Simulation summary

| crystal | case | theory | remark | ¹¹⁵In nuclear quadrupole coupling constant (C_Q) [MHz] |
|---|---|---|---|---|
| low-density non-crystalline InGaZnO4 (mass density 5.24 g/cm³) | In atom (bonded to 5 O; to 6 O without the defect; 2.35 Å from the defect) at an O vacancy (charge +2; the missing O was bonded to 2 In and 1 Ga; nearest metals In at 2.4 Å, Ga at 2.5 Å, In at 2.6 Å, Ga at 3.2 Å and In at 3.4 Å) | HSE06 on r2SCAN geometries | such values missed their lab check, which had only other elements; a learned potential made the glass | 97 |
| amorphous In2O3 | In atom (bonded to 5 O; to 6 O without the defect; 4.00 Å from the defect) at interstitial H (charge -1; as a hydroxyl; nearest metals In at 2.6 Å, In at 2.7 Å, In at 2.7 Å, In at 2.8 Å and In at 2.9 Å) | LAK on r2SCAN geometries | such values missed their lab check, which had only other elements; a learned potential made the glass; it may ionize in a larger cell; metals trap two of the electrons, and in HSE06 such forms are almost never as stable as charge +1 | 106 |